TaW$_3$ (Cmcm), neutral tungsten vacancy, at (0.25, 0.37, 0.25), Wyckoff 8g, in the W-rich regime | r²SCAN | defect formation enthalpy ΔH$_f$: 3.99 eV